Calculated properties

1. reaction Co(tmeda)Cl2* → Co(tmeda)Cl* + Cl* on Si-terminated CoSi2(111) precovered with 6.1 Co per nm², 1.49 nm² cell, tmeda: tetramethylethylenediamine: r2SCAN+rVV10//rev-vdW-DF2 (remark: the same calculation in rev-vdW-DF2 missed its lab check on clean surfaces' barriers; an adsorbed state may be short-lived; the saddle has no imaginary mode on a rigid slab; the top lies below the separated reactants or products) E<sub>TS</sub> − E<sub>IS</sub>, with the adsorbed reactant as initial state -0.01 eV